Simulation summary

Compound, Space group, Case, Functional, E_form [eV]
yttrium orthovanadate, I4_1/amd, "neutral vanadium vacancy (Vac_V), V-rich", r²SCAN, 13.72
Mo2SeS3, P-6m2, "neutral molybdenum vacancy (V_Mo), Mo-rich", r2SCAN+rVV10, 6.00